Simulation summary

When the reaction CoCp(CO)2(g) + 1/6 (CH3)2NNH2(g) → Co(s) + CpH(g) + 1/3 HCN(g) + 2 CO(g) is calculated with RPBE//rev-vdW-DF2 (remark: this method missed its lab check, putting depositions too far uphill), the electronic reaction energy is 1.90 eV, the reaction free energy with each gas at 1 bar (200 °C) is 0.18 eV, the reaction free energy with each gas at 1 bar (300 °C) is -0.15 eV and the reaction free energy with each gas at 1 bar (400 °C) is -0.46 eV.